First-principles data

[DD-r²SCANH] ordered In0.25Ga0.5Al0.25P [No. 111], biaxially strained by +0.5% in the (001) plane: calculated smallest direct gap = 2.195 eV
[DFT-r2SCAN] CsKNa2Te2 [P4mm], -1.2% biaxial strain in the (110) plane: calculated smallest direct gap = 2.551 eV
[DFT-PBEsol] ordered Mg0.6Zn0.4Se0.4Te0.6 [No. 160]: calculated smallest direct gap = 0.874 eV
[r²SCAN+D3(BJ)-ATM] YLiSe2 [No. 141], same cell size and shape as LiYS2: calculated smallest direct gap = 1.673 eV